{"formula": "LaLuZr2O7", "sg": "No. 74", "xc": "PBE0", "remark": "doubtful: it includes the strain energy of another functional's geometry", "energy of mixing from La2Zr2O7 and Lu2Zr2O7 in the Fd-3m structure [meV/atom]": 5.854}